beta-Ga2O3 in C2/m, substitutional indium on the gallium site neighboring substitutional titanium on the gallium site (In_Ga–Ti_Ga) / HSE06 hybrid DFT / transition level ε(+1/0) measured from the VBM 3.54 eV / transition level ε(+1/0) measured down from the CBM 0.64 eV
A15 Ti3Sb, dilute limit of Ni doping / r2SCAN meta-GGA (remark: it replaces Sb) / heat of solution ΔH_sol at the solubility limit 0.72 eV / volume change ΔV -12.2 Å³ per solute atom
pyrochlore Lu2Sn2O7, oxygen self-interstitial (O_i), in the growth that favours it most / r2SCAN with HSE06 band edges (remark: further charges may be stable) / defect formation energy ΔHD,q (q = 0, EF = EV) 2.90 eV / defect formation energy ΔHD,q (q = -1, EF = EV) 5.41 eV / defect formation energy ΔHD,q (q = -2, EF = EV) 6.39 eV
Ba4SrSn5O15(100) in P4/mmm, top layer Ba4SrO5, then Sn5O10, from the bulk band edges / HSE06 hybrid DFT / electron affinity 2.29 eV
cubic Y2O3 in Ia-3, substitutional silicon on the yttrium site neighboring substitutional silicon on the yttrium site (Si_Y–Si_Y) / HSE06 hybrid DFT (remark: the host may rearrange around Si_Y–Si_Y(+4); shallow levels aren't counted) / most positive stable charge state 4 e
Si, nitrogen–vacancy pair (N_Si–v_Si) / HSE06 hybrid DFT / transition level ε(+1/0) measured from the VBM 0.19 eV / transition level ε(+1/0) measured down from the CBM 0.95 eV / transition level ε(0/-1) measured from the VBM 0.79 eV / transition level ε(0/-1) measured down from the CBM 0.36 eV
O-form P2O5, substitutional chlorine on the oxygen site (Cl_O), site 16b at 0.08 0.31 0.02, in the growth that favours it most / r2SCAN with HSE06 band edges (remark: further charges may be stable) / formation energy ΔEf with the Fermi level at the center of the bandgap 1.20 eV
BaAuSF in Cmme, substitutional strontium on the gold site (Sr_Au), in the growth that favours it most / r2SCAN with HSE06 band edges (remark: further charges may be stable) / defect formation energy ΔHD,q (q = +1, EF = EV) 1.27 eV / defect formation energy ΔHD,q (q = -1, EF = EV) 5.98 eV
Zn2SiO4 phase II, missing oxygen atom (v_O) / DD-RSH-CAM (remark: further charges may be stable) / transition level ε(+2/0) measured from the VBM 4.55 eV / transition level ε(+2/0) measured down from the CBM 2.27 eV
Cu2ZnGeSe4(110) in I-4, top layer CuGeSe2, then CuZnSe2, from the bulk band edges / r2SCAN meta-GGA / ionisation energy 5.15 eV
CuAu-I ordered InGaAs2 in P-4m2, C on As's site / HSE06 hybrid DFT / transition level ε(0/-1) measured from the VBM 0.02 eV / transition level ε(0/-1) measured down from the CBM 0.68 eV
Rh2O3(II), neutral missing oxygen atom (v_O), site 4c at 0 0.55 0.25, O-rich / r2SCAN meta-GGA / defect formation enthalpy ΔHf 2.94 eV